Q: What does r2SCAN give for ZrSiSe(100) (space group P4/nmm, No. 129) (thickness t = 5.4 Å)?
A: The mean NN distance is 2.655 Å, the film thickness (nucleus to nucleus) is 3.804 Å and the minimum atomic pair distance r_min is 2.508 Å.

Q: What does PBE give for NiCoSi₂(001) (space group P2₁, No. 4) (thickness t = 8.9 Å)?
A: The mean NN distance is 2.313 Å, the film thickness (nucleus to nucleus) is 7.435 Å and the minimum atomic pair distance r_min is 2.289 Å.

Task: estimate the PBEsol result for AuS(101̄0) (space group P6₃mc, No. 186) (thickness t = 13.2 Å).
Answer: mean NN distance 2.369 Å, film thickness (nucleus to nucleus) 11.34 Å and minimum atomic pair distance r_min 2.321 Å

Task: estimate the PBE result for cubic TaC(110) (thickness t = 7.9 Å).
Answer: mean NN distance 2.155 Å, film thickness (nucleus to nucleus) 6.352 Å and minimum atomic pair distance r_min 2.096 Å

Task: estimate the PBEsol result for VC(112̄0) (space group P6̄m2, No. 187) (thickness t = 5.6 Å).
Answer: mean NN distance 1.952 Å, film thickness (nucleus to nucleus) 3.972 Å and minimum atomic pair distance r_min 1.885 Å

Q: What does PBEsol give for ω-Zr(0001) (thickness t = 8.3 Å)?
A: The mean NN distance is 2.941 Å, the film thickness (nucleus to nucleus) is 5.838 Å and the minimum atomic pair distance r_min is 2.868 Å.

Q: What does PBEsol give for MgCdS₂(112̄0) (space group P3m1, No. 156) (thickness t = 8.2 Å)?
A: The mean NN distance is 2.418 Å, the film thickness (nucleus to nucleus) is 6.586 Å and the minimum atomic pair distance r_min is 2.372 Å.

Q: What does r2SCAN give for Mo₂Ta(100) (space group Fmmm, No. 69) (thickness t = 4.8 Å)?
A: The mean NN distance is 2.525 Å, the film thickness (nucleus to nucleus) is 2.983 Å and the minimum atomic pair distance r_min is 2.464 Å.

Q: What does PBE give for NiPtFe₂(010) (space group C2/m, No. 12) (thickness t = 8.0 Å)?
A: The mean NN distance is 2.486 Å, the film thickness (nucleus to nucleus) is 6.580 Å and the minimum atomic pair distance r_min is 2.437 Å.

Q: What does r2SCAN give for AlIn₂PAs₂(010) (space group Imm2, No. 44) (thickness t = 18.7 Å)?
A: The mean NN distance is 2.488 Å, the film thickness (nucleus to nucleus) is 16.99 Å and the minimum atomic pair distance r_min is 2.424 Å.

Q: What does PBE give for MoTiN₂(101̄0) (space group P3̄m1, No. 164) (thickness t = 5.0 Å)?
A: The mean NN distance is 2.045 Å, the film thickness (nucleus to nucleus) is 3.684 Å and the minimum atomic pair distance r_min is 1.960 Å.

Task: estimate the PBEsol result for HfSiC₂(112̄0) (space group P6₃mc, No. 186) (thickness t = 8.4 Å).
Answer: mean NN distance 1.908 Å, film thickness (nucleus to nucleus) 7.045 Å and minimum atomic pair distance r_min 1.789 Å